formula  space group  functional  shear modulus μ [GPa]  Young's modulus of elasticity [GPa]
HfNi2Zn3  P6/mmm  DFT (r2SCAN)  71  185
BaO4Sn3  P-62c  DFT (r2SCAN)  23  58
Au8Ge4Mg9PtSn5  I-4m2  DFT (r2SCAN)  29  79
H2O2PtS2Sr2  C2/m  DFT (r2SCAN)  14  39